r2SCAN meta-GGA run on Ba2MnTiO6 (R-3m) finished: maximum on-site magnetic moment = 2.46 μB, magnetisation μ0M = 0.00 T, lowest energy among non-FM spin configurations, referenced to FM = -19 meV per magnetic atom
r2SCAN meta-GGA run on OsSi4As3P (P1) finished: electronic part of the relative permittivity at the r²SCAN level = 13.95
r2SCAN+U+rVV10 run on CrNbCl6 (C2) finished: formation energy from the elements = -1.42 eV per atom
GGA-PBE run on RbCr2Cl5 (P4/mmm) finished: mass per unit volume = 2.24 g/cm3, energy relative to competing phases = 64 meV/atom, cohesive energy of the solid = 3.28 eV per atom
r2SCAN meta-GGA run on Na2Ag2F9 (Cm) finished: atomic volume = 12.8 Å³/atom
GGA-PBE run on Ca2CrWO6 (P21/c) finished: mass per unit volume = 5.96 g/cm3, energy relative to competing phases = 35 meV/atom, cohesive energy of the solid = 6.01 eV per atom, DOS at EF = 0.22 per eV per atom
r2SCAN+rVV10 run on Hg3InBr3Cl3 (R-3) finished: net magnetic moment μ = 0.00 μB/atom
r2SCAN meta-GGA run on ZnNi(CN)2 (R3m) finished: formation energy from the elements = 0.29 eV per atom